ordered Si$_{0.4}$Ge$_{0.6}$ [Imma] / DFT-HSE06 / theoretical direct band gap 0.990 eV
K$_{2}$CdSiTe$_{4}$ [I-42m], +2.4% [110]/[001] shear strain / HLE17 / theoretical direct band gap 1.582 eV
PbMg$_{4}$SeTe$_{4}$ [I4/mmm], P = 4 GPa / DFT-HSE06 / theoretical direct band gap 1.397 eV
NaBeSb [P4/nmm] / r2SCANh / theoretical direct band gap 1.129 eV
ordered InP$_{0.6}$Sb$_{0.4}$ [I-4m2] / HSEsol / theoretical direct band gap 0.411 eV
MgCdGe$_{2}$P$_{3}$As [P1], uniaxially strained by +4.5% along [010], zero transverse strain / B1WC / theoretical direct band gap 1.529 eV
NaMg$_{2}$GaO$_{4}$ [I-42m] / optPBE-vdW / theoretical direct band gap 3.144 eV
BeLiVO$_{4}$ [I-4], +2.25% equibiaxial strain in (100), other strain components zero / DD-RSH-CAM / theoretical direct band gap 7.532 eV